Formula, Case, Method, Remark, "ΔΔE_TS (covered − clean, each vs. gas phase) [eV]"
dissociation of adsorbed HI into adsorbed H and I on Ru(0001) with 6.9 preadsorbed CH₃ per nm², 1.02 nm² of surface per periodic cell, r²SCAN+rVV10//rev-vdW-DF2, the same calculation in rev-vdW-DF2 missed its lab check on clean surfaces' barriers; the saddle has no imaginary mode on a rigid slab; the clean surface's value is doubtful; the saddle is mainly another motion than the bond's breaking; it binds differently on the clean surface, 0.86